First-principles data

PBEsol on HSE06 geometries gives an O vacancy adjacent to P incorporated on the Si sublattice in alpha-quartz SiO2 (#154) (charge 0, spin 1/2, about C1 symmetry, nucleus: P with 3 O at 1.60 to 1.64 Å, part of the defect, 2.62 Å from the atom with the most spin) (remark: the isotropic part lacks core polarization; in a test radical the isotropic part was over 25% off the all-electron value) an isotropic ³¹P hyperfine coupling a of 1673 MHz and an axial ³¹P hyperfine coupling b (A∥ = a + 2b) of 72.9 MHz.
a collision-limit estimate on CCSD(T)//PBE0-D3(BJ) predicts that the gas-phase reaction Ta(NEt)Br3 → Ta(NEt)Br2 + Br (remark: not checked against measurements) has a log10 of an upper bound on the high-pressure rate constant in s⁻¹ (200 °C) of -27.5, a log10 of an upper bound on the high-pressure rate constant in s⁻¹ (300 °C) of -19.6 and a log10 of an upper bound on the high-pressure rate constant in s⁻¹ (400 °C) of -14.1.
r2SCAN predicts that the asymmetric 30° grain boundary (-1 -5 7)/(1 -7 5) in C54 TiSi2 (with a the shortest axis and c the longest) has a radius of the largest interstitial hole, to the nearest nucleus of 2.18 Å.
r2SCAN predicts that a Ga atom (neighbours O at 1.90, 1.94, 1.99 and 2.03 Å; nearest metal In at 3.03 Å; 1.85 Å from the defect) with the most spin in its sphere at an O vacancy (charge +1; the missing O was bonded to 2 Ga; nearest metals Ga at 1.9 Å, Ga at 2.4 Å, Zn at 2.7 Å, Ga at 2.9 Å and Zn at 3.0 Å) in amorphous phase of In-Ga-Zn-O with 1:4:1 cation stoichiometry (remark: a learned potential made the glass; this form is never the stable one in HSE06) has a net s spin on the atom (in its PAW sphere) of 0.123 electrons, a net p spin on the atom (in its PAW sphere) of 0.093 electrons and a net d spin on the atom (in its PAW sphere) of 0.005 electrons.
r²SCAN+rVV10 predicts that the short-circuited Ir/KNbO3/Ir heterostructure (tetragonal P4mm film, all layers (001)-oriented) (17 cation planes thick, ending in NbO2, fcc Ir strained to fit the film, abrupt single-domain model, planes counted from the interface that the polarization points away from) (remark: not checked against measurements) has a mean cation Bader charge in cation plane 13 of 2.86 e, a mean cation Bader charge in cation plane 14 of 0.83 e, a mean cation Bader charge in cation plane 15 of 2.84 e, a mean cation Bader charge in cation plane 16 of 0.83 e and a mean cation Bader charge in cation plane 17 of 2.44 e.
r²SCAN + Landauer transport predicts that the (112)[1-10] symmetric tilt grain boundary in θ-CuAl2 (remark: this method missed its lab check on pure metals' clean boundaries; may include another fault beside the boundary; a lower structure may exist) has a specific resistance of 0.589 fΩ m², a mean electron reflection probability of 37.0 % and a Landauer conductance per area of 0.6270 ×10¹⁵ S/m².
optB88-vdW//r²SCAN+rVV10 predicts that tetrakis(dimethylamido)hafnium adsorbed on a full inhibitor layer of acetylacetone (enol) (bound by Hacac → C5H7O2* + ½ H2; 2.7 per nm²) on bare Co(0001) (1.47 nm² cell) (remark: not checked against measurements) has a molecular adsorption energy (negative if bound) of -0.90 eV.
optB88-vdW//rev-vdW-DF2 gives an adlayer of CH3O on Hf/N-terminated HfN(100) (1.03 nm² cell) (remark: not checked against measurements; lies above a mixture of thinner and denser layers in rev-vdW-DF2; the program warned about an electronic state) a mean formation energy per adsorbate (2.9 per nm², against CH4(g), H2O(g) and H2(g)) of -1.01 eV, a mean formation energy per adsorbate (3.9 per nm², against CH4(g), H2O(g) and H2(g)) of -1.01 eV and a mean formation energy per adsorbate (5.8 per nm², against CH4(g), H2O(g) and H2(g)) of -1.04 eV.
transition-state theory on ωB97M-V//r²SCAN+rVV10 predicts that H2 adsorbed on amorphous Al2O3 surface of 7.2 OH/nm² carrying the O-WF5* product of the WF6 step O-H* + WF6 → O-WF5* + HF (in-plane cell area 1.11 nm²) (remark: not checked against measurements; one patch of a glass that a learned potential made; the precursor's own reaction is doubtful; the slab has a lower form) has a log10 of the rate constant of molecular desorption in s⁻¹ (150 °C) of 12.8 and a log10 of the rate constant of molecular desorption in s⁻¹ (250 °C) of 13.0.
PBE0-D3(BJ)/SMD//B3LYP-D4 predicts that the aqueous cleavage of the Ge-H bond of Ge(GeH3)2F-H (a cluster model of germanium) by water (3 further explicit waters, in pure water, associative path) (remark: this method missed its lab check; ωB97M-V's barriers for Ge and SiGe are far above those from measured etch rates) has a Gibbs energy barrier at 25 °C (largest rise from the reactants or any minimum reached first) of 126.6 kJ/mol and a log10 of the Eyring rate per bond in s⁻¹ (25 °C, in pure water) of -9.4.
PBEsol predicts that Mo_3 cluster on monolayer WS2 (most stable cluster geometry obtained, surface reaction not included) (remark: the same calculation in r2SCAN+rVV10 missed its lab check; the flat form isn't level) has a binding energy per atom against isolated adatoms (positive if bound) of 1.99 eV, an energy to detach one atom as an isolated adatom of 3.06 eV, an energy per atom relative to the bulk metal of 3.62 eV and a binding energy per atom against free atoms (positive if bound) of 3.50 eV.
HISS predicts that V_N near the Al2O3/GaN(0001) interface (interface 1: Ga-polar GaN(0001) against Al2O3, site 1.5 Å into GaN with 4 Ga neighbours) (remark: one site in one model; not converged with the cell's size; the same calculation in HSE06 missed its lab check) has an effective correlation energy U (charge -1) of 1.55 eV and an effective correlation energy U (charge -2) of -0.37 eV.
RPBE on rescaled rev-vdW-DF2 geometries gives the Ti_Pt defect 4.0 Å beneath the Si-terminated (011) surface of PtSi (shortest axis b, longest axis c) (remark: the same calculation in rev-vdW-DF2 missed its lab check on pure metals) a substitution energy (Ti taken from solid Ti, Pt returned to solid Pt) of 0.36 eV.
r²SCAN-D4//ωB97X-D3(BJ) gives the gas-phase dissociative ionization e⁻ + P(tBu)Cl2 → P(tBu)Cl + Cl⁺ + 2 e⁻ (remark: not checked against measurements) a thermochemical threshold energy at 0 K of 16.46 eV.
r2SCAN predicts that an O atom (bonded to 3 In and 1 Zn; 2.64 Å from the defect) at an O vacancy (charge 0; the missing O was bonded to 1 In, 1 Ga and 1 Zn; nearest metals Ga at 1.5 Å, Zn at 1.7 Å, In at 2.1 Å, Ga at 2.8 Å and Ga at 3.3 Å) in InGaZnO4 (amorphous, low density, 5.53 g/cm³) (remark: not checked against measurements; a learned potential made the glass; with the core hole its sign may differ) has an initial-state O 1s binding-energy shift (relative to its element's mean in the defect-free film) of 0.30 eV and an initial-state O 1s binding-energy shift (relative to the same atom without the defect) of 0.26 eV.
PBEsol gives Ge-substituted Pbca Hf0.5Zr0.5O2 (antipolar orthorhombic), Ge/(all cations) = 9.38% (fully relaxed, single Zr15Hf14Ge3O64 SQS) (remark: not checked against measurements) a shortest edge of the pseudocubic cell of 4.987 Å, a middle edge of the pseudocubic cell of 5.050 Å and a longest edge of the pseudocubic cell of 5.203 Å.
r²SCAN+rVV10 predicts that a single Co adatom on bare GaN(10-10) (remark: functionals disagree on its spin) has a distance to the nearest N atom (at the easiest hop's saddle) of 2.26 Å, a height above the clean surface's outermost atom (at the easiest hop's saddle) of 1.14 Å, a Bader charge (at the easiest hop's saddle) of 0.41 e and a magnitude of its Hirshfeld spin moment (at the easiest hop's saddle) of 2.36 μB.
ωB97X-D3(BJ) gives gaseous Nb(OH)3⁻ (doublet, anion of: trihydroxoniobium) a zero-point energy of 1.004 eV, a lowest harmonic wavenumber of 96 cm-1 and a highest harmonic wavenumber of 3973 cm-1.
r2SCAN gives TiN (Fm-3m) (in shear on (111) along [-1-12], other stresses relaxed) (remark: past the first instability in r2SCAN) a shortest Ti-N distance (among the unstrained crystal's neighbours, at the highest stress) of 2.05 Å and a longest Ti-N distance (among the unstrained crystal's neighbours, at the highest stress) of 2.39 Å.
PBEsol gives off-center O on the Al site in cubic Ru-Al compound RuAl (#221) (remark: not checked against measurements; it's magnetic in only some functionals) a formation energy relative to that of O's most stable site (extreme Ru-rich limit, where a native defect costs no energy) of 1.60 eV, a formation energy relative to that of O's most stable site (extreme Al-rich limit, where a native defect costs no energy) of 2.73 eV and a formation energy relative to that of O's most stable site (chemical potentials midway between their two extremes) of 2.17 eV.
r²SCAN+rVV10 with PBEsol's Born charges and ε∞ predicts that SrTiO3 with the perovskite structure ((001) film at +0.5% biaxial strain, space group Ima2, pseudocubic axes a ≤ b, single domain at 0 K and fixed strain) (remark: this method missed its lab check; the cell is polar, so this may be a frozen ferroelectric's response; its symmetry isn't settled; omits the quantum motion that keeps real SrTiO3 non-polar) has a permittivity between fields of ±1 MV/cm (normal to the film) of 192, a polarization induced by 1 MV/cm (normal to the film) of 16.89 μC/cm² and an energy density stored at 1 MV/cm (normal to the film) of 6.04 J/cm³.
PBEsol on r²SCAN+rVV10 geometries gives MgO:Be (rock salt, 2 Be_Mg in 16 f.u.) (single SQS, (111) film under +2% biaxial strain, space group P1, pseudocubic axes a ≤ b ≤ c) (remark: this method missed its lab check) an optical permittivity along a of 3.20, an optical permittivity along b of 3.20 and an optical permittivity along c of 3.22.
DD-r²SCAN predicts that Ru incorporated on the Al sublattice in wurtzite AlN (total spin moment of 0 μB in the +1 charge state and 1 μB in the 0 charge state) (remark: such values missed their lab check) has a vertical emission energy if radiative (electron capture at charge +1) of 2.67 eV, a vertical photoionization energy (electron release from charge 0) of 4.32 eV, a vertical emission energy if radiative (hole capture at charge 0) of 2.33 eV and a vertical photoionization energy (hole release from charge +1) of 3.98 eV.
r2SCAN predicts that an Al vacancy in monoclinic Au-Al compound AuAl (#11) (the 2e Al site whose nearest neighbor is Au at 2.59 Å, cell with β = 92°) has a relaxation volume (240-site supercell) of -7.6 Å³ and a distance from the vacant site to the nearest Au atom of 2.51 Å.
PBE0-D3(BJ) predicts that the gas-phase reaction Sn(nBu)Cl3 → SnCl3 + nBu has a bond dissociation enthalpy at 298 K of 266.6 kJ/mol and a reaction entropy at 298 K and 1 bar of 193 J/(mol K).
r2SCAN predicts that O on C's site next to interstitial O in 4H-SiC (P63mc) (4H polytype, charge +2, on the C site with 4 Si at 1.88 to 1.90 Å, atom: O with 3 Si at 1.80 to 1.83 Å and 1 O at 2.24 Å, part of the defect) has a Bader charge of O (ground state) of -1.67 e.
detailed balance with unit sticking on r²SCAN+rVV10//rev-vdW-DF2 gives CH3CN adsorbed on Ni/Si-terminated NiSi(010) (axes b < a < c) (remark: the same calculation in rev-vdW-DF2 missed its lab check on binding energies) a log10 of the desorption rate constant in s⁻¹ (200 °C) of -3.9, a log10 of the desorption rate constant in s⁻¹ (300 °C) of -0.3 and a log10 of the desorption rate constant in s⁻¹ (400 °C) of 2.2.
transition-state theory on r²SCAN+rVV10 predicts that the reaction O-[C4H12NSi]* + HfI4 → O-HfI3* + [C4H12NSi]I at a full inhibitor layer of bis(dimethylamino)dimethylsilane (bound by SiMe2(NMe2)2 + H* → SiC4H12N* + C2H7N; 1.7 per nm²), less one molecule per cell, on amorphous HfO2 surface bearing 6.7 OH groups per nm² (surface cell area 1.19 nm², p = 10 Pa) (remark: not checked against measurements; one patch of a glass that a learned potential made; with estimated vibrations) has a log10 of the prefactor of the reaction from the adsorbed state in s⁻¹ (250 °C) of 13.1 and a log10 of the rate constant of the reaction from the adsorbed state in s⁻¹ (250 °C) of -1.6.
RPBE on rescaled rev-vdW-DF2 geometries gives the Pt_W defect 3.1 Å below the W(100) surface (remark: the same calculation in rev-vdW-DF2 missed its lab check on pure metals) a substitution energy (Pt taken from solid Pt, W returned to solid W) of 1.05 eV and a segregation energy (from the like site 4.6 Å deep, negative if this site is favored) of 0.27 eV.
HISS predicts that an O vacancy in beta-Ga2O3 (on O bonded to 3 Ga at 1.91 Å on average, magnetization 0 μB per cell at charge +2 and 1 μB per cell at charge +1, not the lowest-energy form at charge +2) (remark: one charge is never the lowest (negative U); the host also self-traps holes; such values missed their lab check) has a vertical emission energy if radiative (hole capture at charge +1) of 1.90 eV.
LAK on r²SCAN geometries gives an O atom (neighbours Ga at 1.82 Å (which has 3 O), Ga at 1.86 Å (4 O), Zn at 1.90 Å (4 O); 3.04 Å from the defect) at an O vacancy (charge +1; the missing O was bonded to 2 Ga and 1 Zn; nearest metals Ga at 1.9 Å, Ga at 1.9 Å, Zn at 2.8 Å, Ga at 3.2 Å and Ga at 3.3 Å) in amorphous phase of In-Ga-Zn-O with 1:3:2 cation stoichiometry (remark: not checked against measurements; a learned potential made the glass; this form is never the stable one in HSE06) an isotropic ¹⁷O hyperfine coupling of -32.1 MHz, a principal ¹⁷O hyperfine value (smallest in size) of -20.0 MHz, a principal ¹⁷O hyperfine value (middle in size) of -20.1 MHz and a principal ¹⁷O hyperfine value (largest in size) of -56.1 MHz.
ωB97X-D3(BJ) gives gaseous Mo(OEt)⁻ (quintet, anion of: ethoxomolybdenum) a Hirshfeld charge on the Mo atom of -0.53 e, a Hirshfeld charge on the ethoxo ligand of -0.47 e, a Hirshfeld spin population on the Mo atom of 3.86 and a Hirshfeld spin population on the ethoxo ligand of 0.14.